DFT results

| Formula | Space group | Functional | Result |
|---|---|---|---|
| C2 Hf1 V2 | Immm | SevenNet-l3i5 (machine-learned potential) | shear modulus (Hill average) 94.29 GPa; Young's modulus (Hill average) 247.1 GPa; Poisson's ratio (Hill average) 0.310; longitudinal speed of sound in a polycrystal 6.416 km/s; transverse speed of sound in a polycrystal 3.364 km/s; elastic Debye temperature 487.5 K |
| Co3 Mo1 Ru3 Ta1 | P4mm | SevenNet-0 (machine-learned potential) | shear modulus (Hill average) 48.79 GPa; Young's modulus (Hill average) 137.2 GPa; elastic constant C11 282.3 GPa; elastic constant C12 213.5 GPa; elastic constant C13 227.2 GPa; elastic constant C33 299.5 GPa |
| Be3N2 | P63/mmc | r2SCAN | shear modulus (Hill average) 186.5 GPa; Young's modulus (Hill average) 436.2 GPa; elastic constant C11 492.8 GPa; elastic constant C12 125.8 GPa; elastic constant C13 75.58 GPa |
| Al2 As1 Bi3 In2 | P-4m2 | PBEsol | shear modulus (Hill average) 17.87 GPa; Young's modulus (Hill average) 47.20 GPa; elastic constant C11 68.58 GPa; elastic constant C12 30.02 GPa; elastic constant C13 34.71 GPa; elastic constant C33 58.55 GPa |